Computed values

r²SCAN predicts that lutetium oxyfluoride in No. 129 has a clamped-ion permittivity ε$_∞$ computed with the r2SCAN functional of 3.28.
r²SCAN gives LiScSe2 in R-3m a clamped-ion permittivity ε$_∞$ computed with the r2SCAN functional of 7.09.